Simulation summary

* the reaction SiH2OC(CF3)(CHC(CF3)(O))* → SiHOC(CF3)(CHC(CF3)(O))* + H* on Ru(0001): optB88-vdW//rev-vdW-DF2 (remark: not checked against measurements) ΔE of reaction with adsorbates at infinite separation -0.09 eV
* W (110), bare, reaction C6H13S* + H2O → HexSH + OH* at a full inhibitor layer of hexanethiol (bound by HexSH → C6H13S* + ½ H2; 6.1 per nm²), in-plane cell area 1.48 nm²: rev-vdW-DF2//r2SCAN+rVV10 (remark: r2SCAN+rVV10 missed its lab check on layers' densities and losses; the reference surface relaxed to a lower form) reaction energy from the separated reactants to the adsorbed products 0.49 eV, reaction energy to the fully separated products, referenced to the separated reactants 2.12 eV, desorption energy E<sub>des</sub> of the gas-phase product 1.64 eV
* H* + Ta(CH<sub>3</sub>)<sub>3</sub>Cl<sub>2</sub>* → HCl* + Ta(CH<sub>3</sub>)<sub>3</sub>Cl* on Si-terminated TaSi<sub>2</sub>(10-12): rev-vdW-DF2 (remark: this method puts whole depositions too far uphill) ΔE of reaction with adsorbates at infinite separation 1.33 eV
* the reaction AlHI* → AlH* + I* on Mo(110): RPBE//rev-vdW-DF2 (remark: this method puts whole depositions too far uphill; an adsorbate has partly split) ΔE of reaction with adsorbates at infinite separation -0.35 eV
* Pt (111), bare, reaction Hf(NMe2)4 → Hf(NMe2)3* + NMe2* (Hf(NMe2)4 = tetrakis(dimethylamido)hafnium), in-plane cell area 1.07 nm²: optB88-vdW//r2SCAN+rVV10 (remark: not checked against measurements; its electronic state is in doubt) annealed-surface reaction energy, separated reactants to adsorbed products -3.11 eV
* TiF<sub>4</sub>* + AlI<sub>3</sub>* -> AlFI<sub>3</sub>* + TiF<sub>3</sub>* on Al-terminated Al<sub>3</sub>Ti (110): rev-vdW-DF2 (remark: this method puts whole depositions too far uphill) ΔE of reaction with adsorbates at infinite separation 1.35 eV
* decomposition of surface-bound SiHCl<sub>3</sub> to SiCl<sub>3</sub>* and H* on Ru/Si-terminated CsCl-type RuSi (110): optB88-vdW//rev-vdW-DF2 (remark: not checked against measurements) ΔE of reaction with adsorbates at infinite separation -1.22 eV
* reaction MoH2Cp2* → MoH2(cyclo[CCHCHCHCH])(Cp)* + H* on Si-terminated Mo3Si(110): optB88-vdW//rev-vdW-DF2 (remark: this method puts whole depositions too far uphill) ΔE of reaction with adsorbates at infinite separation -1.03 eV
* elementary step MoO<sub>2</sub>Br<sub>2</sub>* → MoO<sub>2</sub>Br* + Br* on Si-terminated MoSi<sub>2</sub>(10-11) (hexagonal phase): RPBE//rev-vdW-DF2 (remark: this method puts whole depositions too far uphill; the surface itself rearranges) ΔE of reaction with adsorbates at infinite separation -0.49 eV
* N(CH<sub>3</sub>)<sub>3</sub>* → CH<sub>3</sub>N(CH<sub>2</sub>)CH<sub>3</sub>* + H* on Al/Co-terminated CoAl(110): optB88-vdW//rev-vdW-DF2 (remark: not checked against measurements) ΔE of reaction with adsorbates at infinite separation -0.25 eV
* amorphous Ta<sub>2</sub>O<sub>5</sub> surface bearing 4.7 OH groups per nm², reaction [C4H9S]* + Hf(NMe2)4 → NMe2* + [C4H9S]Hf(NMe2)3 (Hf(NMe2)4 = tetrakis(dimethylamido)hafnium) at a full inhibitor layer of butanethiol (bound by BuSH + OH* → C4H9S* + H2O; 3.1 per nm²), in-plane cell area 1.27 nm²: ωB97M-V//r2SCAN+rVV10 (remark: not checked against measurements; one patch of a glass that a learned potential made; the slab has a lower form) reaction energy to the fully separated products, referenced to the separated reactants -0.07 eV
* clean Si(001)-(2×1) apart from the reaction site, reaction CH3* + H* → CH4(g) (recombinative desorption) at the two atoms of one dimer (Si-CH3 and Si-H), in-plane supercell area 2.36 nm²: HSE06-D3(BJ)//r2SCAN+rVV10 (remark: not checked against measurements) E<sub>rxn</sub> to fully separated products 1.84 eV
* amorphous SiO2 with 4.1 OH per nm², reaction triazole → C2H2N3* + H* (by N-H scission, opening one of the surface's Si-O bonds; triazole = 1,2,4-triazole), 1.45 nm² cell: r2SCAN+rVV10 (remark: not checked against measurements; one patch of a glass that a learned potential made; the slab has a lower form) reaction energy from the separated reactants to the adsorbed products -0.12 eV
* hydroxylated monoclinic ZrO2(-111), with 4.5 bridging OH per nm², reaction O-H* + ZrCp(NMe2)3 → O-Zr(C5H5)(NMe2)2* + HNMe2 (first ligand exchange), 1.33 nm² cell: RPBE//r2SCAN+rVV10 (remark: not checked against measurements) reaction energy with both reactants and products at infinite separation 0.09 eV, reaction energy from separated reactants to separated products, best site found -0.51 eV, reaction energy from separated reactants to adsorbed products, before desorption 0.63 eV, desorption energy E<sub>des</sub> (gaseous product) -0.54 eV
* Br loss from SiBr<sub>2</sub>Cl<sub>2</sub>* to give SiBrCl<sub>2</sub>* and Br* on the Si-terminated (210) facet of TiSi (axis convention b < c < a): rev-vdW-DF2 (remark: not checked against measurements) ΔE of reaction with adsorbates at infinite separation -1.88 eV
* amorphous Si<sub>3</sub>N<sub>4</sub> film surface with NH<sub>2</sub> and NH site densities of 4.3 and 4.3 nm⁻², respectively, reaction N-H* + EtI → N-C2H5* + HI (EtI = iodoethane), in-plane cell area 1.16 nm²: ωB97M-V//r2SCAN+rVV10 (remark: not checked against measurements; its edge-sharing tetrahedra may be unusually reactive; one patch of a glass that a learned potential made; the slab has a lower form) reaction energy to the fully separated products, referenced to the separated reactants 0.18 eV
* I* + Si<sub>3</sub>H<sub>8</sub>* → HI* + SiH<sub>3</sub>SiH<sub>2</sub>SiH<sub>2</sub>* on Si-terminated NbSi<sub>2</sub>(10-12): rev-vdW-DF2 (remark: not checked against measurements) ΔE of reaction with adsorbates at infinite separation 0.98 eV
* amorphous WO<sub>3</sub> with 4.1 OH/nm² (model of the native oxide on W), reaction O-H* + Ru(EtCp)2 → O-Ru(EtCp)* + EtCpH (Ru(EtCp)2 = bis(ethylcyclopentadienyl)ruthenium) at a full inhibitor layer of (dimethylamino)trimethylsilane (bound by SiMe3(NMe2) + H* → SiC3H9* + C2H7N; 2.7 per nm²), in-plane cell area 1.46 nm²: optB88-vdW//r2SCAN+rVV10 (remark: not checked against measurements; one patch of a glass that a learned potential made) reaction energy from the separated reactants to the adsorbed products 2.08 eV, reaction energy to the fully separated products, referenced to the separated reactants 3.00 eV
* Cu (111), bare, reaction [C5H7O2]* + HfCpCl3 → Cl* + [C5H7O2]Hf(C5H5)Cl2* (HfCpCl3 = trichloro(cyclopentadienyl)hafnium) at a full inhibitor layer of acetylacetone (enol) (bound by Hacac → C5H7O2* + ½ H2; 2.7 per nm²), in-plane cell area 1.48 nm²: optB88-vdW//r2SCAN+rVV10 (remark: not checked against measurements; a product has no bond to the surface, and might desorb) reaction energy from the separated reactants to the adsorbed products -2.11 eV
* the reaction CH3C(CH2)N* + O* → CH3C(CH)N* + OH* on Ni(111): r2SCAN+rVV10//rev-vdW-DF2 (remark: not checked against measurements) ΔE of reaction with adsorbates at infinite separation -0.04 eV
* otherwise H-terminated Si(001)-(2×1) with a top layer of Ge, reaction GeH2* → Ge* + H2(g) (elimination from an adsorbed fragment; the group's H leaves with one of its own H atoms) bridging the two atoms of one dimer (Ge and Ge), in-plane supercell area 2.36 nm²: HSE06-D3(BJ)//r2SCAN+rVV10 (remark: not checked against measurements) E<sub>rxn</sub> to fully separated products 0.75 eV
* Co (0001), bare, reaction [C2H3O2]* + MoCl5 → Cl* + [C2H3O2]MoCl4* at a full inhibitor layer of acetic acid (bound by AcOH → C2H3O2* + ½ H2; 6.8 per nm²), less one molecule per cell,, in-plane cell area 1.47 nm²: r2SCAN+rVV10 (remark: not checked against measurements) reaction energy from the separated reactants to the adsorbed products -2.40 eV
* dissociation of adsorbed SiHCl<sub>2</sub> into adsorbed SiCl<sub>2</sub> and adsorbed H on the Si-terminated (021) surface of C49-TiSi<sub>2</sub> (indexed with a < c < b): rev-vdW-DF2 (remark: not checked against measurements) ΔE of reaction with adsorbates at infinite separation -0.21 eV
* surface reaction Al(CH<sub>3</sub>)<sub>3</sub>F(ads) + IrF<sub>5</sub>(ads) → Al(CH<sub>3</sub>)<sub>2</sub>F(ads) + Ir(CH<sub>3</sub>)F<sub>5</sub>(ads) on Al/Ir-terminated IrAl(110): r2SCAN+rVV10//rev-vdW-DF2 (remark: this method puts whole depositions too far uphill) ΔE of reaction with adsorbates at infinite separation 0.68 eV